gaseous TeH(OtBu), name: (tert-butoxo)hydridotellurium / ωB97X-D3(BJ) / ZPVE: 3.624 eV
gaseous In(allyl)Me2⁻, doublet, anion of: (allyl)dimethylindium / ωB97X-D3(BJ) / ZPVE: 3.757 eV